Calculated properties

We ran PBEsol ΔSCF on r2SCAN+rVV10 geometries on a surface Al atom (bonded to H and 3 O; 0.6 Å above the adsorbate-free surface's top heavy atom) beside reacted SiH3(NEt2) (split into C4H12NSi (on Al and O) and H (on Al)) on pristine α-Al$_{2}$O$_{3}$(0001) (at a coverage of 0.73/nm²) (remark: its lab check passed, but had no case like this; other products may be lower) and found that its Al 2p3/2 CLS relative to the substrate component is -0.38 eV.